harmonic transition-state theory on RPBE//rev-vdW-DF2 run on SiH₂I₂* → SiHI₂* + H* step on Si-terminated Mo₃Si(110) at a PF₃ precoverage of 3.7 nm⁻², supercell area of 1.35 nm² (remark: the layer rearranges into a higher form than its reference, and a lower one may exist; an adsorbed state may be short-lived; the saddle is mainly another motion than the bond's breaking) finished: log10 of the backward rate constant in s⁻¹ (300 °C, per site at unit coverages) = 8.3
harmonic transition-state theory on RPBE//rev-vdW-DF2 run on the reaction Rh(EtCp)(chd)* → Rh(cyclo[C(CHCH3)CHCHCHCH])(chd)* + H* on Rh(100), chd: 1,3-cyclohexadiene (remark: a bond is so stretched that an adsorbate may be little more than its pieces; an adsorbate's ring lies on the surface, and has nearly left its metal) finished: log10 of the backward rate constant in s⁻¹ (300 °C, per site at unit coverages) = -5.9
harmonic transition-state theory on RPBE//rev-vdW-DF2 run on breakdown of CH₃C(CH)NC already adsorbed on Ni/Si-terminated NiSi(111) into CH₃CCH* and CN* finished: log10 of the backward rate constant in s⁻¹ (300 °C, per site at unit coverages) = 2.2
harmonic transition-state theory on optB88-vdW//rev-vdW-DF2 run on SiH₂I₂* → SiHI₂* + H* step on Si-terminated NiSi₂(111) at a CH₂CHCH₂ precoverage of 5.2 nm⁻², supercell area of 1.15 nm² (remark: the same calculation in rev-vdW-DF2 missed its lab check on clean surfaces' barriers; the surface itself rearranges; the layer rearranges into a higher form than its reference, and a lower one may exist; the layer has a lower arrangement that the search missed; the search may have missed a lower arrangement of the layer; the barrier may be too low, as DFT didn't follow the whole path) finished: log10 of the backward rate constant in s⁻¹ (300 °C, per site at unit coverages) = 4.4
harmonic transition-state theory on rev-vdW-DF2 run on reaction IrCl(CO)* → IrCl* + CO* on Si-terminated IrSi(011) (axes b < a < c) precovered with 2.5 Cl per nm², supercell area of 1.57 nm² (remark: this method missed its lab check on clean surfaces' barriers) finished: log10 of the backward rate constant in s⁻¹ (300 °C, per site at unit coverages) = 7.6
harmonic transition-state theory on r2SCAN+rVV10//rev-vdW-DF2 run on surface reaction SiH₂Cl₂_ad → SiHCl₂_ad + H_ad on Si-terminated TaSi₂(101̄2) in the presence of 7.9 coadsorbed Br per nm², supercell area of 1.53 nm² (remark: the same calculation in rev-vdW-DF2 missed its lab check on clean surfaces' barriers; the surface itself rearranges; the layer rearranges into a higher form than its reference, and a lower one may exist; the layer has a lower arrangement that the search missed; may include a further rebuilding of the surface; the barrier may be far too high, as the top wasn't joined to the reactant; no saddle, as the path falls straight to the products) finished: log10 of the backward rate constant in s⁻¹ (300 °C, per site at unit coverages) = 2.2
harmonic transition-state theory on rev-vdW-DF2 run on dissociation of adsorbed Si₂H₆ into adsorbed SiH₃SiH₂ and H on Cl-precovered Ru(0001) (5.9 Cl atoms per nm²), supercell area of 1.02 nm² (remark: this method missed its lab check on clean surfaces' barriers; an adsorbate has partly split) finished: log10 of the backward rate constant in s⁻¹ (300 °C, per site at unit coverages) = 7.8
harmonic transition-state theory on rev-vdW-DF2 run on reaction Al(EtCp)(CH3)* → Al(CH3)* + (EtCp)* on Al/Ru-terminated RuAl(110) (remark: this method missed its lab check on barriers) finished: log10 of the backward rate constant in s⁻¹ (300 °C, per site at unit coverages) = 8.2
harmonic transition-state theory on r2SCAN+rVV10//rev-vdW-DF2 run on Si₃H₈* → SiH₃SiHSiH₃* + H* step on CsCl-type RuSi(110) with Ru/Si termination and a tmm precoverage of 2.1 nm⁻², 0.97 nm² cell, tmm: trimethylenemethane (remark: the same calculation in rev-vdW-DF2 missed its lab check on clean surfaces' barriers; the surface itself rearranges; a bond is so stretched that an adsorbate may be little more than its pieces; the layer rearranges into a higher form than its reference, and a lower one may exist; the barrier may be far too high, as the path may not begin at the reactant's lowest pose) finished: log10 of the backward rate constant in s⁻¹ (300 °C, per site at unit coverages) = 5.5
harmonic transition-state theory on r2SCAN+rVV10//rev-vdW-DF2 run on reaction ScCp2* + AlH(CH3)2Cl* → ScHCp2* + Al(CH3)2Cl* on Al/Sc-terminated Al3Sc(111) (remark: the same calculation in rev-vdW-DF2 missed its lab check on barriers; an adsorbate's ring lies on the surface, and has nearly left its metal; the saddle is only one stage's, and another may be higher; DFT didn't follow the whole path) finished: log10 of the backward rate constant in s⁻¹ (300 °C, per site at unit coverages) = 2.1
harmonic transition-state theory on optB88-vdW//rev-vdW-DF2 run on W(C₆H₆)* + O* ⟶ W* + cyclo[CH(O)CHCHCHCHCH]* over W(110) (remark: the same calculation in rev-vdW-DF2 missed its lab check on barriers; the barrier may be far too high, as the path may not begin at the reactant's lowest pose; only an estimate, as no saddle converged) finished: log10 of the backward rate constant in s⁻¹ (300 °C, per site at unit coverages) = 8.0
harmonic transition-state theory on RPBE//rev-vdW-DF2 run on CH₃CH₂OH + F → CH₃CH₂O + HF reaction with all species adsorbed on Pt(111) finished: log10 of the backward rate constant in s⁻¹ (300 °C, per site at unit coverages) = 11.1